gaseous Ir(OAc)3, name: tris(acetato)iridium
functional: binary-encounter-Bethe (BEB) theory on Hartree-Fock orbitals with an ωB97M-V threshold
remark: not checked against measurements; Hartree-Fock's electronic state may differ from DFT's
total electron-impact ionization cross section at the peak: 25.3 Å²
electron energy at the peak of the ionisation cross section: 91 eV

monoclinic HfO2, Br_O, Wyckoff position 4e, coordinated by 3 Hf and 1 O at an average distance of 2.19 Å
functional: r2SCAN
N_unpaired (q = +1): 0.0
N_unpaired (q = 0): 1

antipolar HfO2 (orthorhombic, Pbca, No. 61) with site occupancies of 12.5% Sc (cation) and 6.25% F (anion), zero stress, one Hf28Sc4O60F4 special quasirandom structure (SQS)
functional: LDA
remark: not checked against measurements
energy above the polar orthorhombic phase (Pca2_1): -15.0 meV per formula unit

cubic ZnSe, Ti_i
functional: HSE06
remark: a lower state may be missing; less sure for a partly filled d or f shell; the host's gap may be too narrow; this method missed its lab check
E(+2/+1) - E_VBM: 1.58 eV
E_CBM - E(+2/+1): 0.84 eV

gas-phase dissociative ionization e⁻ + PMe2(iPr) → PMe(iPr)⁺ + CH3 + 2 e⁻
functional: r2SCAN-D4//ωB97X-D3(BJ)
remark: not checked against measurements
thermochemical threshold at 0 K: 10.24 eV

InGaZnO4 in the amorphous state, O atom (bonded to 1 Ga and 2 Zn; to 1 In, 1 Ga and 2 Zn without the defect; 3.34 Å from the defect) at an O vacancy holding one H (charge +1; as H on metal; the missing O was bonded to 2 Ga and 1 Zn; nearest metals Zn at 2.2 Å, Ga at 2.2 Å, Ga at 2.4 Å, Zn at 2.8 Å and Ga at 3.2 Å)
functional: r2SCAN
remark: such values missed their lab check; a learned potential made the glass
C_Q (e²qQ/h) of ¹⁷O: 5.34 MHz
asymmetry parameter of the nuclear quadrupole interaction: 0.63

SiO2 on Si(001) (model 2), regular Si-Si bond with added 2 H (charge 0; 1.3 Å into the Si from the interface; nearest its centre are Si at 0.7 Å, Si at 1.7 Å and O at 1.9 Å) in a stack
functional: PBEsol on HSE06 geometries
remark: atoms' shifts narrowly missed their lab check; one small model of the interface; atoms move off their sites; the named bond stays whole, and another breaks
initial-state Si 2p BE with the defect minus that without it, for one atom 5.2 Å from the defect center: -0.08 eV
initial-state O 1s BE with the defect minus that without it, for one atom 5.4 Å from the defect center: -0.02 eV

polar orthorhombic Hf0.5Zr0.5O2 (space group 29) with cation-site Y at 6.25% and compensating O vacancies on 1.56% of the O sublattice, single-domain (111) epitaxial film at -1% in-plane biaxial strain, single Hf15Zr15Y2O63 SQS, 1 ∥ long axis, 3 ∥ polarization defined relative to the fluorite phase
functional: r2SCAN+rVV10
remark: not checked against measurements
stiffness matrix element C44: 88 GPa
stiffness matrix element C55: 87 GPa
stiffness matrix element C66: 123 GPa